tetragonal SrIn2Se4 in No. 97 by r2SCAN+rVV10 → distance to the next valence band 0.05 eV